Calculated properties

aqueous conversion of [Mo(C2H3O2)(OH)3(H2O)2] (distorted octahedral, triplet, ligand bound by 1 carboxyl O) to [MoO(C2H3O2)(OH)(H2O)3] (octahedral, singlet, ligand bound by 1 carboxyl O), balanced by liquid water; ligand, in any protonation state: acetate by LC-ωPBE-D3(BJ)/SMD//B3LYP-D4 with no outer waters (remark: not checked against measurements) -> change in standard Gibbs free energy at 25 °C 35.9 kJ/mol
aqueous conversion of [Hf(C4H6NO4)(OH)3(H2O)2] (octahedral, singlet, ligand bound by 1 carboxyl O, protonated at amine N) to [Hf(C4H5NO4)(OH)2(H2O)] (octahedral, singlet, ligand bound by 1 amine N and 2 carboxyl O), balanced by liquid water; ligand, in any protonation state: L-aspartate by ωB97M-V/SMD//B3LYP-D4 with 12 explicit outer waters and a learned potential's vibrations (remark: not checked against measurements; unsure by about 10 kJ/mol) -> change in standard Gibbs free energy at 25 °C 27.0 kJ/mol
aqueous conversion of [Sr(C4H4O6)(OH)(H2O)5]⁻ (distorted pentagonal bipyramidal, singlet, ligand bound by 1 carboxyl O, protonated at alcohol O ×2) to [Sr(C4H4O6)(OH)(H2O)4]⁻ (capped octahedral, singlet, ligand bound by 2 carboxyl O, protonated at alcohol O ×2), balanced by liquid water; ligand, in any protonation state: L-tartrate by r²SCAN-D4/SMD//B3LYP-D4 with no outer waters (remark: not checked against measurements) -> change in standard Gibbs free energy at 25 °C 7.2 kJ/mol
aqueous conversion of [Fe(NO3)2(H2O)3] (pentagonal bipyramidal, quintet, ligand bound by 4 O) to [Fe(NO3)2(H2O)4] (octahedral, quintet, ligand bound by 2 O), balanced by liquid water; ligand, in any protonation state: nitrate by ωB97M-V/SMD//B3LYP-D4 with 12 explicit outer waters and a learned potential's vibrations (remark: not checked against measurements; unsure by about 10 kJ/mol) -> change in standard Gibbs free energy at 25 °C 7.0 kJ/mol
aqueous conversion of [Au(SO4)(OH)(H2O)2] (square planar, singlet, ligand bound by 1 sulfuryl O) to [Au(HSO4)(OH)2(H2O)] (square planar, singlet, ligand bound by 1 sulfuryl O, protonated at sulfuryl O), balanced by liquid water; ligand, in any protonation state: sulfate by r²SCAN-D4/SMD//B3LYP-D4 with no outer waters (remark: not checked against measurements) -> change in standard Gibbs free energy at 25 °C -1.3 kJ/mol
aqueous conversion of [In(C3H7NO2)(OH)(H2O)4]²⁺ (octahedral, singlet, ligand bound by 1 carboxyl O, protonated at amine N) to [In(C3H7NO2)(OH)(H2O)5]²⁺ (pentagonal bipyramidal, singlet, ligand bound by 1 carboxyl O, protonated at amine N), balanced by liquid water; ligand, in any protonation state: L-alaninate by ωB97M-V/SMD//B3LYP-D4 with no outer waters (remark: not checked against measurements) -> change in standard Gibbs free energy at 25 °C 21.8 kJ/mol
the aqueous conversion of [Fe(CH2N5)2(H2O)4] (octahedral, quintet, ligand bound by 2 ring N) to [Fe(CH2N5)(CH3N5)(OH)(H2O)3] (octahedral, quintet, ligand bound by 2 ring N, protonated at ring N), balanced by liquid water; ligand, in any protonation state: 5-aminotetrazolate by r²SCAN-D4/SMD//B3LYP-D4 with no outer waters (remark: not checked against measurements) -> change in standard Gibbs free energy at 25 °C 12.3 kJ/mol
aqueous conversion of [Ge(C6H5O3)(OH)3(H2O)] (distorted octahedral, singlet, ligand bound by 1 carbonyl O and 1 phenolic O) to [Ge(C6H5O3)(OH)3] (trigonal bipyramidal, singlet, ligand bound by 1 carbonyl O and 1 phenolic O), balanced by liquid water; ligand, in any protonation state: maltolate by r²SCAN-D4/SMD//B3LYP-D4 with no outer waters (remark: not checked against measurements) -> change in standard Gibbs free energy at 25 °C -14.5 kJ/mol
aqueous conversion of [Hg(C3H4N2)2(H2O)2]²⁺ (distorted seesaw, singlet, ligand bound by 2 ring N, protonated at ring N ×2) to [Hg(C3H4N2)2(H2O)]²⁺ (T-shaped, singlet, ligand bound by 2 ring N, protonated at ring N ×2), balanced by liquid water; ligand, in any protonation state: pyrazole by PBE0-D3(BJ)/SMD//B3LYP-D4 with no outer waters (remark: not checked against measurements) -> change in standard Gibbs free energy at 25 °C 1.7 kJ/mol
aqueous conversion of [Ba(H3SiO4)(H2O)8]⁺ (capped square antiprismatic, singlet, ligand bound by 1 OH, protonated at O ×2 and coordinated O) to [Ba(H3SiO4)(H2O)7]⁺ (dodecahedral, singlet, ligand bound by 1 OH, protonated at O ×2 and coordinated O), balanced by liquid water; ligand, in any protonation state: silicate by LC-ωPBE-D3(BJ)/SMD//B3LYP-D4 with no outer waters (remark: not checked against measurements) -> change in standard Gibbs free energy at 25 °C 0.5 kJ/mol
aqueous conversion of [Fe(C2H3O2)(OH)(H2O)4] (octahedral, quintet, ligand bound by 1 carboxyl O) to [Fe(C2H3O2)(OH)(H2O)3] (trigonal bipyramidal, quintet, ligand bound by 1 carboxyl O), balanced by liquid water; ligand, in any protonation state: acetate by PBE0-D3(BJ)/SMD//B3LYP-D4 with no outer waters (remark: not checked against measurements) -> change in standard Gibbs free energy at 25 °C -8.0 kJ/mol
aqueous conversion of [WO2(C2H3O2)(OH)(H2O)2] (distorted octahedral, singlet, ligand bound by 1 carboxyl O) to [WO2(C2H3O2)(OH)(H2O)] (octahedral, singlet, ligand bound by 2 carboxyl O), balanced by liquid water; ligand, in any protonation state: acetate by LC-ωPBE-D3(BJ)/SMD//B3LYP-D4 with no outer waters (remark: not checked against measurements) -> change in standard Gibbs free energy at 25 °C -6.0 kJ/mol
the aqueous conversion of [Cd(C2H3O2)(OH)(H2O)3] (distorted trigonal bipyramidal, singlet, ligand bound by 1 carboxyl O) to [Cd(C2H3O2)(OH)(H2O)2] (trigonal bipyramidal, singlet, ligand bound by 2 carboxyl O), balanced by liquid water; ligand, in any protonation state: acetate by LC-ωPBE-D3(BJ)/SMD//B3LYP-D4 with no outer waters (remark: not checked against measurements) -> change in standard Gibbs free energy at 25 °C -8.7 kJ/mol
aqueous conversion of [WO3(C6H5O3)(OH)]²⁻ (distorted octahedral, singlet, ligand bound by 1 carbonyl O and 1 phenolic O) to [WO2(C6H5O3)(OH)3]²⁻ (octahedral, singlet, ligand bound by 1 phenolic O), balanced by liquid water; ligand, in any protonation state: maltolate by ωB97M-V/SMD//B3LYP-D4 with no outer waters (remark: not checked against measurements) -> change in standard Gibbs free energy at 25 °C 22.3 kJ/mol
aqueous conversion of [Mn(C2H4NO2)2(H2O)2] (distorted octahedral, sextet, ligand bound by 2 amine N and 2 carboxyl O) to [Mn(C2H4NO2)2(H2O)] (trigonal bipyramidal, sextet, ligand bound by 2 amine N and 2 carboxyl O), balanced by liquid water; ligand, in any protonation state: glycinate by ωB97M-V/SMD//B3LYP-D4 with no outer waters (remark: not checked against measurements) -> change in standard Gibbs free energy at 25 °C 7.1 kJ/mol
aqueous conversion of [WCl(OH)4(H2O)]⁻ (octahedral, triplet) to [WCl(OH)4]⁻ (trigonal bipyramidal, triplet), balanced with H2O(l) by LC-ωPBE-D3(BJ)/SMD//B3LYP-D4 with no outer waters (remark: not checked against measurements) -> change in standard Gibbs free energy at 25 °C -1.2 kJ/mol
aqueous conversion of [Ce(H3SiO4)2(H2O)6]²⁺ (dodecahedral, singlet, ligand bound by 2 O, protonated at O ×6) to [Ce(H3SiO4)2(H2O)5]²⁺ (capped octahedral, singlet, ligand bound by 2 O, protonated at O ×6), balanced by liquid water; ligand, in any protonation state: silicate by r²SCAN-D4/SMD//B3LYP-D4 with no outer waters (remark: not checked against measurements) -> change in standard Gibbs free energy at 25 °C 22.5 kJ/mol
aqueous conversion of [Zn(C7H3NO4)(H2O)4] (octahedral, singlet, ligand bound by 1 carboxyl O and 1 ring N) to [Zn(C7H3NO4)(H2O)2] (trigonal bipyramidal, singlet, ligand bound by 2 carboxyl O and 1 ring N), balanced by liquid water; ligand, in any protonation state: dipicolinate by PBE0-D3(BJ)/SMD//B3LYP-D4 with no outer waters (remark: not checked against measurements) -> change in standard Gibbs free energy at 25 °C -22.3 kJ/mol
aqueous conversion of [Co(CH2N5)(CH3N5)(OH)(H2O)3]⁺ (octahedral, singlet, ligand bound by 2 ring N, protonated at ring N) to [Co(CH2N5)2(H2O)4]⁺ (octahedral, singlet, ligand bound by 2 ring N), balanced by liquid water; ligand, in any protonation state: 5-aminotetrazolate by LC-ωPBE-D3(BJ)/SMD//B3LYP-D4 with no outer waters (remark: not checked against measurements) -> change in standard Gibbs free energy at 25 °C 24.5 kJ/mol
aqueous conversion of [Ce(C4H4O6)(OH)(H2O)5] (distorted pentagonal bipyramidal, doublet, ligand bound by 1 carboxyl O, protonated at alcohol O ×2) to [Ce(C4H4O6)(OH)(H2O)3] (pentagonal bipyramidal, doublet, ligand bound by 1 alcohol OH and 2 carboxyl O, protonated at alcohol O and coordinated alcohol O), balanced by liquid water; ligand, in any protonation state: L-tartrate by ωB97M-V/SMD//B3LYP-D4 with no outer waters (remark: not checked against measurements) -> change in standard Gibbs free energy at 25 °C -9.4 kJ/mol
aqueous conversion of [MoO(C2O4)(OH)(H2O)2] (distorted octahedral, doublet, ligand bound by 2 carboxyl O) to [MoO(C2HO4)(OH)2(H2O)2] (octahedral, doublet, ligand bound by 1 carboxyl O, protonated at carboxyl O), balanced by liquid water; ligand, in any protonation state: oxalate by ωB97M-V/SMD//B3LYP-D4 with no outer waters (remark: not checked against measurements) -> change in standard Gibbs free energy at 25 °C 29.0 kJ/mol
aqueous conversion of [Fe(NH3)3(H2O)3]³⁺ (octahedral, sextet) to [Fe(NH3)3(H2O)3]³⁺ (octahedral, doublet) by ωB97M-V/SMD//B3LYP-D4 with 12 explicit outer waters and a learned potential's vibrations (remark: not checked against measurements; unsure by about 10 kJ/mol) -> change in standard Gibbs free energy at 25 °C 13.0 kJ/mol
aqueous conversion of [FeCl3(OH)(H2O)]⁻ (trigonal bipyramidal, sextet) to [FeCl3(OH)]⁻ (tetrahedral, sextet), balanced with H2O(l) by ωB97M-V/SMD//B3LYP-D4 with 12 explicit outer waters and a learned potential's vibrations (remark: not checked against measurements; unsure by about 10 kJ/mol) -> change in standard Gibbs free energy at 25 °C 3.0 kJ/mol
the aqueous conversion of [Hf(C6H5O3)(OH)(H2O)4]²⁺ (pentagonal bipyramidal, singlet, ligand bound by 1 carbonyl O and 1 phenolic O) to [Hf(C6H5O3)(OH)(H2O)5]²⁺ (dodecahedral, singlet, ligand bound by 1 carbonyl O and 1 phenolic O), balanced by liquid water; ligand, in any protonation state: maltolate by ωB97M-V/SMD//B3LYP-D4 with no outer waters (remark: not checked against measurements) -> change in standard Gibbs free energy at 25 °C 16.3 kJ/mol